Computed values

| Compound | Space group | System | Functional | Remark | Result |
|---|---|---|---|---|---|
| AgAl5 | P3m1 | Cu substituting for Ag (site 2 of 2), 1 in 8 | r2SCAN meta-GGA | - | lattice constant a 2.849 Å; lattice constant c 27.40 Å; mean distance from the doped site to its 12 nearest neighbours 2.787 Å; change in volume per atom -0.842 % |
| CaF2-type NiSi2 | - | substitutional Cd impurity at the Si site (Cd_Si), 1 in every 32 substituted | r2SCAN meta-GGA | doubtful | substitution energy 0.68 eV |
| LaNb2Fe9 | #12 | substitutional Ti impurity at the Nb site (Ti_Nb), 1 in every 6 substituted | DFT (PBEsol) | doubtful | lattice constant a 8.365 Å; lattice constant b 4.829 Å; lattice constant c 8.319 Å; mean distance from the doped site to its 16 nearest neighbours 2.843 Å; change in volume per atom -0.165 % |
| W2Cu3Pt9Ni2 | #42 | - | EAM (force field) | - | transverse speed of sound in a polycrystal 1.722 km/s; elastic Debye temperature 240.2 K |